1. the aqueous cleavage of the Si-O bond of Si(CH3)3-OSiH3 (a cluster model of a low-k organosilicate) by HCl, 3 further explicit waters, etchant at 1 mol/L, its parts already together, direct path with no adduct: ωB97M-V/SMD//B3LYP-D4 (remark: this method missed its lab check; the change with temperature is unreliable) Gibbs energy barrier at 80 °C (largest rise from the reactants or any minimum reached first) 95.6 kJ/mol, log10 of the Eyring rate per bond in s⁻¹ (80 °C, 1 mol/L of preassociated etchant) -1.3
2. Si–O bond cleavage in the low-k organosilicate cluster model Si(CH3)(OH)2–OSiH3 by F⁻ with NH4⁺ in aqueous solution, 3 additional explicit water molecules, 1 M preassociated etchant, associative pathway: ωB97M-V/SMD//B3LYP-D4 (remark: this method missed its lab check; the change with temperature is unreliable) Gibbs energy barrier at 80 °C (largest rise from the reactants or any minimum reached first) 75.9 kJ/mol, log10 of the Eyring rate per bond in s⁻¹ (80 °C, 1 mol/L of preassociated etchant) 1.6